Computed values

- Ge3 N4 O2 Si1 in P1, triclinic, -0.8% uniaxial strain along [010]: PBE+D3(BJ) (remark: doubtful) directionally averaged hole effective mass (harmonic mean) 2.674 m_0